First-principles data

- the aqueous cleavage of the Ta-O bond of TaO(OH)2-OTaO(OH)2 (a cluster model of Ta2O5) by HF2⁻ with NH4⁺, 3 further explicit waters, etchant at 1 mol/L, its parts already together, an alternative to the lowest path found, a path on which the metal first binds the new group: r2SCAN-D4/SMD//B3LYP-D4 (remark: this method missed its lab check; the vibrations don't confirm a saddle; the metal has fewer neighbors than in many solids, so may react far more easily than its film; the metal may hold too few waters; ωB97M-V's barriers on metals are below measured ones; forms with a further bridge, which can be much lower, were left out) Gibbs energy barrier at 25 °C (largest rise from the reactants or any minimum reached first) 73.7 kJ/mol